First-principles data

With harmonic transition-state theory on rev-vdW-DF2, we obtain for the reaction N2H4* → 2 NH2* on Ru(10-15) precovered with 2.2 tmm per nm² (1.35 nm² cell, tmm: trimethylenemethane) (remark: this method missed its lab check on clean surfaces' barriers; the layer rearranges into a lower form than its reference; the layer has a lower arrangement that the search missed; counts from the reactant's rearranged layer; the search may have missed a lower arrangement of the layer) a 200 °C forward rate constant, log10(k/s⁻¹) of 8.7, a 300 °C forward rate constant, log10(k/s⁻¹) of 9.6 and a 400 °C forward rate constant, log10(k/s⁻¹) of 10.1. Calculations on the reaction Ir(C2H4)2(acac)* → Ir(CH3C(O)CC(CH3)O)(C2H4)2* + H* on Ir(211) precovered with 5.5 H per nm² (1.82 nm² cell, acac: acetylacetonate) with harmonic transition-state theory on RPBE//rev-vdW-DF2 (remark: may be too fast, as any rise to the separated fragments isn't counted; the reactant is unbound in this method, so this means little) yield a 200 °C forward rate constant, log10(k/s⁻¹) of 3.5, a 300 °C forward rate constant, log10(k/s⁻¹) of 5.3 and a 400 °C forward rate constant, log10(k/s⁻¹) of 6.6. With harmonic transition-state theory on rev-vdW-DF2, we obtain for the reaction Rh(hfac)* → Rh* + hfac* on Rh(100) (hfac: hexafluoroacetylacetonate) (remark: this method missed its lab check on barriers; a bond is so stretched that an adsorbate may be little more than its pieces) a 200 °C forward rate constant, log10(k/s⁻¹) of 8.8, a 300 °C forward rate constant, log10(k/s⁻¹) of 9.4 and a 400 °C forward rate constant, log10(k/s⁻¹) of 9.8.